First-principles data

HSE06 ΔSCF on r²SCAN geometries gives an O atom (neighbours In at 2.09 Å (which has 4 O), In at 2.12 Å (5 O), Zn at 2.17 Å (4 O), In at 2.18 Å (5 O); 2.32 Å from the defect) at an O vacancy (charge +2; the missing O was bonded to 2 In, 1 Ga and 1 Zn; nearest metals Ga at 2.1 Å, Zn at 2.4 Å, In at 2.4 Å, In at 2.7 Å and Ga at 3.0 Å) in amorphous In-Ga-Zn oxide (In:Ga:Zn = 2:1:2) (remark: not checked against measurements; a learned potential made the glass; includes a lasting rearrangement of the glass; without the cell's charged background, about 0.2 eV higher per unit of positive charge) a core-level O 1s binding-energy shift (relative to its element's mean in the defect-free film) of 0.54 eV.